Computed values

IrB3 [P-6m2] | r²SCAN | Ir 5d partial density of states at the Fermi level per eV per Ir atom: 0.89 | B 2p partial density of states at the Fermi level per eV per B atom: 0.15
Rh5 Ru1 Ta6 [Immm, no. 71] | r²SCAN | imaginary part of the interband dielectric function at 0.5 eV: 64 | imaginary part of the interband dielectric function at 0.75 eV: 28 | imaginary part of the interband dielectric function at 1 eV: 17 | imaginary part of the interband dielectric function at 1.25 eV: 15 | imaginary part of the interband dielectric function at 1.5 eV: 15 | imaginary part of the interband dielectric function at 2 eV: 23